{"compound": "amorphous InGaZnO4 with a low mass density of 4.75 g cm⁻³", "system": "O atom (bonded to 1 In, 1 Ga and 1 Zn at 1.85 to 2.09 Å), defect-free, melt-quenched sample 6", "method": "LAK on r²SCAN geometries", "remark": "such values missed their lab check; a learned potential made the glass; the sign means little, as η is near 1", "¹⁷O NMR quadrupolar coupling parameter C_Q [MHz]": -3.66}